* Ag3Cu3Sn2 in No. 6: MACE-MPA-0 (machine-learned potential) incompressibility 72 GPa
* La2MnGa6 in Fm-3m: PBEsol incompressibility 83 GPa
* ordered Si0.25Ge0.75 in No. 115: GFN1-xTB (tight binding) incompressibility 73 GPa
* ordered AgAl0.75In0.25Te2 in No. 5: PET-OMat-S (machine-learned potential) incompressibility 40 GPa
* CCa2O6Si in No. 155: PBE incompressibility 69 GPa
* Pt2GeSi in Pmma: PET-MAD-S 1.6 (machine-learned potential) incompressibility 155 GPa
* Lu2O6ScY in No. 146: PBEsol incompressibility 133 GPa
* La3Nb2O16Ta2Y in No. 5: MACE-MPA-0 (machine-learned potential) incompressibility 121 GPa
* ordered Ga0.5Al0.5P in No. 160: PBE incompressibility 80 GPa
* Co5Ni in No. 10: SevenNet-l3i5 (machine-learned potential) incompressibility 136 GPa
* As2GaIn2P in No. 44: PET-OMat-S (machine-learned potential) incompressibility 55 GPa
* ordered InAs0.25Sb0.5P0.25 in No. 6: PBE incompressibility 43 GPa
* ordered ZnS0.5Te0.5 in No. 156: PBEsol incompressibility 60 GPa
* ordered MgGe0.5Sn0.5N2 in No. 7: PET-OMAD-S (machine-learned potential) incompressibility 137 GPa
* zinc-blende CdTe in F-43m: PBE+D4 incompressibility 40 GPa; vs experiment: bulk modulus 42 GPa (cubic ZnS type, mean cation polyhedral modulus, equals crystal's by symmetry)
* Lu4Ag2LiCuS8 in Cm: PET-OMAD-S (machine-learned potential) incompressibility 67 GPa
* C4Hf2NbTi in No. 12: PBEsol incompressibility 271 GPa
* BrKO4 in No. 88: SevenNet-l3i5 (machine-learned potential) incompressibility 16 GPa
* Ge3Si2Sn7 in No. 156: GFN1-xTB (tight binding) incompressibility 57 GPa
* Co3Pd2 in No. 139: MACE-MPA-0 (machine-learned potential) incompressibility 173 GPa
* ordered SiTe0.5S1.5 in No. 5: SevenNet-l3i5 (machine-learned potential) incompressibility 22 GPa
* ordered Sb2Se0.5Te2.5 in No. 12: PET-MAD-S 1.6 (machine-learned potential) incompressibility 23 GPa
* BaSr2Pt3Sb3 in R32: PET-MAD-S 1.6 (machine-learned potential) incompressibility 64 GPa
* Ga2Al3As4Sb in R3m: PET-OMAD-S (machine-learned potential) incompressibility 60 GPa
* Au in Fm-3m: r²SCAN+rVV10 incompressibility 168 GPa; vs experiment: bulk modulus 173 GPa (fcc)
* Hg8SeS3Te4 in P3m1: Stillinger-Weber (force field) incompressibility 50 GPa
* Al2As5B3 in No. 8: PET-MAD-S 1.6+D3(BJ) (machine-learned potential) incompressibility 99 GPa
* ordered W0.5Mo0.5Si2 in No. 12: MACE-MPA-0 (machine-learned potential) incompressibility 278 GPa
* Fe2PdPt in No. 47: EAM (force field) incompressibility 187 GPa
* ordered ZnSe0.4Te0.6 in No. 160: PET-MAD-S 1.6 (machine-learned potential) incompressibility 51 GPa
* ordered Hf0.4Zr0.4Ti0.2N in No. 166: PET-MAD-S 1.6 (machine-learned potential) incompressibility 218 GPa
* ordered W0.5Mo0.5Ge0.5Si1.5 in No. 38: PET-OMAD-S (machine-learned potential) incompressibility 202 GPa